Calculations on a Cl atom (bonded to Ta; Cl-Ta 2.37 Å; one of 4 alike) of intact adsorbed TaCl5 on Si(100)-(2×1), with one F on each dimer atom (coverage 0.85 per nm²) with PBEsol ΔSCF on r2SCAN+rVV10 geometries (remark: its lab check passed, but had no case like this) yield a Cl 2p3/2 BE (vs. E_vac of the adsorbate-free surface, one-point calibration to experiment) of 204.69 eV.
Calculations on the H3PO4-aided Si-O hydrolysis step in aqueous etching of Ga silicate (cluster model SiF3-OGa(OH)2(H2O)) (plus 3 explicit H2O, etchant conc. 1 M, proceeding associatively) with PBE0-D3(BJ)/SMD//B3LYP-D4 (remark: this method missed its lab check; includes the metal's uptake of water; the metal may hold too few waters; forms with a further bridge, which can be much lower, were left out) yield a reactant-complex free energy at 25 °C, referenced to the free reactants of -26.8 kJ/mol, a Gibbs energy of activation Δ‡G for TS1 measured from the isolated reactants (formation of the Si-O bond, 25 °C) of 3.7 kJ/mol, a ΔG(INT1, adduct) at 25 °C relative to separated reactants of 8.0 kJ/mol, a ΔG(separated reactants → TS2) at 25 °C with 2 H transfers in TS2 of 6.5 kJ/mol, a free energy of intermediate 2 (an adduct) with respect to the isolated reactants at 25 °C of -8.8 kJ/mol and a relative Gibbs energy of the post-reaction complex (25 °C, separated reactants as zero) of -16.6 kJ/mol.
With optB88-vdW on rev-vdW-DF2 geometries, we obtain for an ordered monolayer of the carboxylic acid C7H5F9O2 (R-COOH → RCOO* + ½ H2, R = 1H,1H,2H,2H-perfluorohexyl) on clean Ir(111) (surface density 2.62 molecules per nm², 1 in each cell) (remark: this kind of calculation missed its lab check; such changes were mostly too negative; noisy by about 0.05 eV) a ΔWF upon coating of -1.18 eV.
With r2SCAN, we obtain for Sn migration by the vacancy mechanism in 3C-SiC (F-43m) (path: the lowest for long-range travel, on Si's site, paired with a vacancy of Si, charge +1) (remark: not checked against measurements) a minimum eigenvalue of ΔPij = Pij(saddle) − ⟨Pij(ground state)⟩, averaged over orientations, P being the elastic dipole tensor (positive for expansion) of 6.4 eV, an intermediate principal component of the activation elastic dipole, saddle point minus orientation-averaged ground state (positive if it expands the crystal) of 12.6 eV and a highest principal value of the activation elastic dipole tensor (saddle point minus orientation-averaged ground state, positive for expansion) of 35.0 eV.
With HSE06, we obtain for a La_Al center in ordered Ga0.875Al0.125As (F-43m, no. 216) (chemically ordered alloy, elemental reservoirs (Δμi = 0 for all species)) (remark: a hybrid suits this metal reservoir poorly; not checked against measurements) an energy of defect formation with the Fermi level at the gap centre of 0.67 eV, a stable charge state q at midgap EF of 0.00 e and a ΔEf(q = 0) with the Fermi energy at the VBM of 0.67 eV.
With ωB97X-D3(BJ), we obtain for the gas-phase ligand exchange Rh(acac)(cod) + SiH(CH3)3 → RhH(cod) + Si(CH3)3(OC(CH3)(CHC(CH3)(O))) (acac: acetylacetonate, cod: 1,5-cyclooctadiene) a S(products) − S(reactants) at 298 K and 1 bar of 42.8 J/(mol K) and a zero-point energy difference (products minus reactants) of -5.0 kJ/mol.
With transition-state theory on rev-vdW-DF2//r2SCAN+rVV10, we obtain for the etch step (*Ge)3GeF + H2O(g) + H2O(g) → (*Ge)3Ge(OH) + HF(g) + H2O(g) (H2O replacing F, with a second H2O as the proton's relay) on Ge(111), with one F on each top Ge atom (1.25 nm² cell) (remark: r2SCAN+rVV10 missed its lab check on barriers; the products lie above the transition state) a log10 k (k in s⁻¹) at 25 °C, starting from the adsorbed state of 10.5, a log10 k (k in s⁻¹) at 250 °C, starting from the adsorbed state of 11.4 and a log10 k (k in s⁻¹) at 600 °C, starting from the adsorbed state of 12.0.
Calculations on solid Mn(C6H5O)(CO)3 (C6H5O has SMILES [O-]C=C1C=CC=C1) (molecular crystal, space group P21/c, Z = 4 in the primitive cell) with rev-vdW-DF2 (remark: this method missed its lab check on differences between like compounds; probably too high, as the crystal has no thermal expansion or disorder) yield a S_gas − S_solid at 298 K and 1 bar of 218 J/(mol K).
Calculations on Pt on Zr's site in Pb2ZrTiO6 (R3m) with r2SCAN yield a Bader charge of the Pt atom in charge state +3 of 1.96 e, a Bader charge of the Pt atom in charge state +2 of 1.88 e, a Bader charge of the Pt atom in charge state 0 of 1.62 e and a Bader charge of the Pt atom in charge state -4 of 0.08 e.
With r2SCAN on HSE06 geometries, we obtain for a Si_Y center in cubic O3Y2 (Ia-3, no. 206) (charge +2, spin 1/2, on the Y site with 6 O at a mean 2.28 Å, about C1 symmetry, nucleus: Y with 6 O at 2.19 to 2.43 Å, 2.31 Å from the atom with the most spin) an atomic spin population (Voronoi partitioning) of -0.007 electrons.
Calculations on the C_Al-Mg_Al complex in alpha-Al2O3 (charge +3, spin 3/2, about C1 symmetry, nucleus: O with 3 Al at 1.87 to 2.01 Å, 2.75 Å from the atom with the most spin) with HSE06 (remark: the ground state is unsure) yield an oxygen-17 hyperfine interaction tensor eigenvalue closest to zero of 17.9 MHz, an intermediate-magnitude principal value of the ¹⁷O hyperfine tensor of 19.6 MHz, a largest-magnitude principal value of the ¹⁷O hyperfine tensor of -92.3 MHz and a core-polarisation term of the isotropic ¹⁷O HFCC of 31.8 MHz.
Calculations on an In atom (bonded to 5 O; 3.28 Å from the defect) at an O vacancy holding one H (charge -1; as H on metal; the missing O was bonded to 1 In, 1 Ga and 1 Zn; nearest metals Ga at 1.5 Å, Zn at 1.7 Å, In at 2.3 Å, Zn at 3.0 Å and Zn at 3.3 Å) in amorphous InGaZnO4 of low density (5.24 g/cm³) with HSE06 on r2SCAN geometries (remark: such values missed their lab check, which had only other elements; a learned potential made the glass; it may ionize in a larger cell; metals trap two of the electrons, and in HSE06 such forms are almost never as stable as charge +1) yield a C_Q(¹¹⁵In) of -164 MHz.